Within r2SCAN, a Zn atom (bonded to 4 O; 3.45 Å from the defect) at interstitial H (charge -1; as a hydroxyl; nearest metals Zn at 2.3 Å, Zn at 2.3 Å, Zn at 2.4 Å, Zn at 2.5 Å and Zn at 2.7 Å) in amorphous InZnO_x (In/Zn = 1/3) (remark: not checked against measurements; a learned potential made the glass; it may ionize in a larger cell; metals trap two of the electrons, and in HSE06 such forms are almost never as stable as charge +1; includes a lasting rearrangement of the glass; without the cell's charged background, about 0.2 eV higher per unit of positive charge; with the core hole its sign may differ) is found to have an initial-state Zn 1s binding-energy shift (relative to its element's mean in the defect-free film) of 0.15 eV and an initial-state Zn 1s binding-energy shift (relative to the same atom without the defect) of -0.16 eV.

Within RPBE//rev-vdW-DF2, H2 dissociation (H2* → 2 H*) on Mo(110) with 2.9 preadsorbed (CH3)3CN per nm² (A = 1.75 nm²) is found to have a reverse activation barrier from the separately adsorbed products of 1.18 eV and an energy of the transition state relative to the gas-phase reactant of -0.02 eV.

Within r2SCAN + T-matrix and Boltzmann transport, an yttrium substitutional on zinc (YZn) in wurtzite ZnO (P6_3mc) (defect charge +1, concentration 1e20 cm⁻³, carrier-phonon scattering not included) (remark: this method missed its lab check on dopants that give free carriers; the defect's scattering is probably a little low; the longest shear waves are probably too slow) is found to have a mean phonon-defect scattering rate from the force-constant change alone (0.5 THz) of 0.66 ns⁻¹ and a mean phonon-defect scattering rate from the force-constant change alone (1 THz) of 9.9 ns⁻¹.

Within LAK on r2SCAN geometries, an H atom (neighbours Ga at 1.79 Å (which has 4 O); nearest O at 1.94 and 2.21 Å) at interstitial H (charge 0; as H on metal; nearest metals Ga at 1.8 Å, Ga at 2.5 Å, Ga at 2.5 Å, Ga at 2.8 Å and Ga at 3.0 Å) in amorphous Ga2O3 (remark: a learned potential made the glass; this form is never the stable one in HSE06) is found to have an isotropic ¹H hyperfine coupling of 952 MHz, a principal ¹H hyperfine value (smallest in size) of 942 MHz, a principal ¹H hyperfine value (middle in size) of 952 MHz and a principal ¹H hyperfine value (largest in size) of 962 MHz.

a layer of atomic N on the Si-terminated tetragonal MoSi2(112) surface (4.8 × 10¹⁴ N atoms/cm²) was studied in BEEF-vdW on rescaled rev-vdW-DF2 geometries (remark: the same calculation in rev-vdW-DF2 missed its lab check on pure metals), where its mean adsorption energy per N atom (N taken from gaseous NH3 minus 3/2 H2, negative if exothermic) equals 0.09 eV.

Within ωB97M-V//ωB97X-D3(BJ), the gas-phase dissociation TeH(vinyl)⁻ → TeH⁻ + C2H3 (remark: not checked against measurements; the ion is at best metastable) is found to have a dissociation energy at 0 K of 0.26 eV.

e + SiF2Br → Br + SiF2+ + 2e (dissociative ionization, gas phase) was studied in r2SCAN-D4//ωB97X-D3(BJ) (remark: not checked against measurements), where its thermochemical threshold energy at 0 K equals 12.76 eV.

the reaction Mo((CH3)3CNH)((CH3)3CN)(NH)* → Mo((CH3)3CNH2)((CH3)3CN)N* on Mo/N-terminated β-Mo2N(001) was studied in harmonic transition-state theory on optB88-vdW//rev-vdW-DF2 (remark: the same calculation in rev-vdW-DF2 missed its lab check on barriers), where its log10 of the forward rate constant in s⁻¹ (200 °C) equals -8.0, its log10 of the forward rate constant in s⁻¹ (300 °C) equals -4.3, its log10 of the forward rate constant in s⁻¹ (400 °C) equals -1.7 and its log10 of the backward rate constant in s⁻¹ (300 °C) equals 1.7.

Within LC-ωPBE-D3(BJ)/SMD//B3LYP-D4 with no outer waters, the aqueous conversion of [Ce(C2O4)(H2O)6]⁺ (dodecahedral, doublet, ligand bound by 2 carboxyl O) to [Ce(C2O4)(H2O)5]⁺ (capped trigonal prismatic, doublet, ligand bound by 2 carboxyl O) (balanced by liquid water; ligand, in any protonation state: oxalate) (remark: not checked against measurements) is found to have a standard Gibbs energy change at 25 °C of -0.7 kJ/mol.

gaseous Ga(tBu)3⁺ (doublet, cation of: tris(tert-butyl)gallium) was studied in ωB97X-D3(BJ), where its zero-point energy equals 9.929 eV.

An O atom (bonded to 2 Ga and 1 Zn; 2.75 Å from the defect) at interstitial H (charge -1; as H on metal; nearest metals In at 1.8 Å, Ga at 2.7 Å, Ga at 2.7 Å, Zn at 2.8 Å and Zn at 2.9 Å) in amorphous In-Ga-Zn oxide (In:Ga:Zn = 1:3:2) was studied in r2SCAN (remark: not checked against measurements; a learned potential made the glass; usually not the lowest form at this charge; without the cell's charged background, about 0.2 eV higher per unit of positive charge; with the core hole its sign may differ), where its initial-state O 1s binding-energy shift (relative to its element's mean in the defect-free film) equals 0.32 eV and its initial-state O 1s binding-energy shift (relative to the same atom without the defect) equals -0.13 eV.

Within HSE06, the fluorine-silicon pair (FO–SiHf) in m-HfO2 (lowest-energy configuration for each charge state) (remark: the supercell may bias an open shell's anisotropy; not checked against measurements) is found to have a lowest principal value of the elastic dipole (positive if it expands the crystal) (charge 0) of -2.1 eV, a middle principal value of the elastic dipole (positive if it expands the crystal) (charge 0) of 1.6 eV and a highest principal value of the elastic dipole (positive if it expands the crystal) (charge 0) of 4.6 eV.

Within scalar-relativistic r2SCAN, an isolated neutral Al–Kr atom pair (lowest-energy state found, classical scattering from the repulsive branch, as a function of c.m. collision energy) (remark: not checked against measurements) is found to have a momentum-transfer cross section (at 100 eV) of 3.79 Å², a momentum-transfer cross section (at 300 eV) of 2.06 Å², a momentum-transfer cross section (at 1000 eV) of 1.00 Å² and a momentum-transfer cross section (at 3000 eV) of 0.457 Å².

Within LAK on r2SCAN geometries, an O atom (bonded to 1 In, 1 Ga and 2 Zn; 3.85 Å from the defect) at interstitial H (charge -1; as H on metal; nearest metals Zn at 1.7 Å, In at 1.9 Å, Zn at 2.6 Å, Ga at 2.8 Å and Ga at 3.0 Å) in amorphous InGaZnO4 (cooled at 270 K/ps) (remark: such values missed their lab check; a learned potential made the glass; usually not the lowest form at this charge) is found to have a quadrupole coupling C_Q of ¹⁷O of 3.98 MHz.

P on Si's site next to interstitial O in alpha-quartz SiO2 (P3221) (charge +1, atom: P with 4 O at 1.52 to 1.58 Å, part of the defect) was studied in HSE06 ΔSCF on r2SCAN geometries (remark: such values missed their lab check, which had only other elements), where its core-level P 2p binding-energy shift (relative to P on Si's site at charge +1) equals -0.14 eV.

An iridium substitutional on aluminum (IrAl) in alpha-Al2O3 (R-3c) (total magnetization (μB): 0 for q = 0, 1 for q = -1) was studied in HSE06 + one-dimensional multiphonon theory (remark: the carrier changes its orbital on the way; from an extrapolated curve; such values missed their lab check badly, and real capture can be far faster), where its direct multiphonon capture cross-section at 300 K (electron capture at charge 0) equals 6e-15 cm², its direct multiphonon capture cross-section at 150 K (electron capture at charge 0) equals 9e-15 cm², its direct multiphonon capture cross-section at 450 K (electron capture at charge 0) equals 4.5e-15 cm², its direct multiphonon capture coefficient at 300 K (electron capture at charge 0) equals 1.1e-07 cm³/s and its activation energy of the capture cross-section near 300 K (electron capture at charge 0) equals -0.02 eV.

Carbon in an interstitial position (C_{i}) in wurtzite AlN (P6_3mc) (lowest-energy configuration for each charge state) was studied in r2SCAN (remark: not checked against measurements), where its lowest principal value of the elastic dipole (positive if it expands the crystal) (charge +1, Fermi level at the valence band top) equals 12.1 eV, its middle principal value of the elastic dipole (positive if it expands the crystal) (charge +1, Fermi level at the valence band top) equals 14.6 eV and its highest principal value of the elastic dipole (positive if it expands the crystal) (charge +1, Fermi level at the valence band top) equals 24.9 eV.

gaseous TaCl5 (name: tantalum pentachloride) was studied in CCSD(T)//ωB97X-D3(BJ) (remark: not checked against measurements), where its vertical ionization energy equals 11.32 eV, its adiabatic ionization energy equals 10.32 eV, its vertical electron affinity equals 2.31 eV, its adiabatic electron affinity equals 2.59 eV and its anion vertical detachment energy equals 2.81 eV.

gaseous IrCp(CO)(PF3)⁺ (doublet, cation of: carbonyl(cyclopentadienyl)(trifluorophosphine)iridium) was studied in ωB97X-D3(BJ), where its zero-point energy equals 2.878 eV.

Tetrakis(dimethylamido)hafnium adsorbed on a full inhibitor layer of pyridine (bound by pyridine → C5H4N* + ½ H2; 4.7 per nm²), less one molecule per cell, on W(110) (clean surface) (supercell area of 1.48 nm²) was studied in optB88-vdW//r2SCAN+rVV10 (remark: not checked against measurements), where its molecular adsorption energy (negative if bound) equals -1.03 eV.

Within r2SCAN+rVV10 with spin–orbit coupling, an adatom of Ni on free-standing monolayer 1T-HfS2 (remark: such values missed their lab check) is found to have a transition level above valence band (+2/+1) of -0.28 eV, a transition level below conduction band (+2/+1) of 1.84 eV, a transition level relative to the vacuum level (+2/+1) of -6.92 eV, a transition level above valence band (+1/0) of 0.39 eV, a transition level below conduction band (+1/0) of 1.18 eV and a transition level relative to the vacuum level (+1/0) of -6.25 eV.

An O atom (bonded to 4 Zn; 2.43 Å from the defect) at interstitial H (charge +1; as a hydroxyl; nearest metals Zn at 2.3 Å, Zn at 2.4 Å, Ga at 2.5 Å, Zn at 2.5 Å and Zn at 2.6 Å) in amorphous GaZnO_x (Ga/Zn = 1/2) was studied in LAK on r2SCAN geometries (remark: such values missed their lab check; a learned potential made the glass), where its quadrupole coupling C_Q of ¹⁷O equals 2.34 MHz.

an N vacancy near the interface of Si3N4 on polar GaN surfaces (GaN side of interface 1, the Ga-face (0001) of GaN facing Si3N4, 1.4 Å in, 4 Ga neighbours) was studied in TASK (remark: one site in one model; a metastable level in HSE06; the same calculation in HSE06 missed its lab check), where its transition level above valence band of GaN (+3/+2) equals 0.04 eV.

Within ωB97M-V//ωB97X-D3(BJ), the post-reaction complex of the ligand exchange GaF3 + AlH3 → GaHF2 + AlH2F in the gas phase (in the singlet electronic state) (remark: not checked against measurements) is found to have an enthalpy at 298 K relative to the separated reactants of -314.2 kJ/mol.

the gas-phase protolysis Ru(EtCp)(dmpd) + N2H4 → Ru(NH2NH)(dmpd) + EtCpH (EtCpH: 1-ethylcyclopentadiene, dmpd: 2,4-dimethylpentadienyl) was studied in PW6B95-D3(BJ)//ωB97X-D3(BJ) (remark: the same calculation in ωB97M-V missed its lab check on activation energies; the saddle lies below the separated products; part of the path wasn't followed, so the barrier may be higher), where its activation enthalpy at 298 K (from separated reactants, singlet path) equals 157.0 kJ/mol.

A tantalum substitutional on cadmium (TaCd) in wurtzite CdS (P6_3mc) (under the most favourable growth conditions for the dopant, Δμ_Ta = -0.75 eV and Δμ_Cd = 0 eV relative to the elemental phases) was studied in r2SCAN+rVV10 with HSE06 band edges (remark: an unsure finite-size correction; not checked against measurements), where its formation energy with Fermi level at valence band top (charge +3) equals -1.80 eV.

The etch step (*Si)2(*SiH)SnH + HCl(g) → (*Si)2SnHCl + *SiH2 (HCl breaking the Sn-Si dimer bond; Sn in place of the reacting Si atom) on Si(100)-(2×1):H with one H per dimer atom (in-plane cell area of 1.18 nm²) was studied in rev-vdW-DF2//r2SCAN+rVV10 (remark: r2SCAN+rVV10 missed its lab check on barriers), where its activation barrier (from the adsorbed state) equals 1.07 eV, its transition-state energy (relative to the separated reactants) equals 0.93 eV, its reverse barrier equals 1.53 eV and its overall barrier (largest rise from any state to a later one) equals 1.07 eV.

An O atom (of a hydroxyl; neighbours Zn at 2.02 Å (which has 4 O), In at 2.29 Å (6 O), Zn at 2.32 Å (5 O); H at 0.970 Å; 0.97 Å from the defect) at interstitial H (charge +1; as a hydroxyl; nearest metals Zn at 2.3 Å, Zn at 2.6 Å, Zn at 2.7 Å, In at 2.8 Å and In at 2.8 Å) in amorphous In-Ga-Zn oxide (In:Ga:Zn = 4:2:3) (1 eV broadening, energy scale calibrated to ZnO's measured peak) was studied in LAK with a full core hole on r2SCAN geometries (remark: such values missed their lab check; a learned potential made the glass), where its onset of the O K-edge absorption (where the cross-section reaches 0.25 Mb) equals 533.08 eV, its centroid of the O K-edge absorption (over 528 to 548 eV) equals 539.13 eV, its peak energy of the O K-edge absorption (1st of 3 peaks) equals 535.2 eV, its peak energy of the O K-edge absorption (2nd of 3 peaks) equals 539.9 eV and its peak energy of the O K-edge absorption (3rd of 3 peaks) equals 543.7 eV.

the elementary step H2* + Cl* ⟶ HCl* + H* on Cl-precovered Ru(0001) at 6.9 Cl per nm² (A = 1.02 nm²) was studied in r2SCAN+rVV10//rev-vdW-DF2 (remark: the same calculation in rev-vdW-DF2 missed its lab check on clean surfaces' barriers), where its activation barrier from the separately adsorbed reactants equals 1.03 eV.

an isolated neutral Se–Ir atom pair (lowest-energy electronic state found) was studied in scalar-relativistic r2SCAN, where its energy of the next electron configuration found above the lowest (2 Å apart) equals 0.41 eV.

Within transition-state theory on HSE06-D3(BJ)//r2SCAN+rVV10, the reaction MoOF4 → MoOF3* + F* on amorphous Si3N4 film surface with NH2 and NH site densities of 4.3 and 4.3 nm⁻², respectively (1.16 nm² supercell, gas pressure 10 Pa) (remark: r2SCAN+rVV10 missed its lab check on sticking probabilities; an electron probably moves on adsorption; its edge-sharing tetrahedra may be unusually reactive; one patch of a glass that a learned potential made; the slab has a lower form; with estimated vibrations) is found to have a log10 of the rate constant of the reaction from the adsorbed state in s⁻¹ (250 °C) of 1.2.

Within a collision-limit estimate on ωB97M(2)//PBE0-D3(BJ), the gas-phase reaction PCl2(OEt) → PCl2 + OEt (remark: not checked against measurements) is found to have a log10 of an upper bound on the high-pressure rate constant in s⁻¹ (200 °C) of -21.2, a log10 of an upper bound on the high-pressure rate constant in s⁻¹ (300 °C) of -14.0 and a log10 of an upper bound on the high-pressure rate constant in s⁻¹ (400 °C) of -9.0.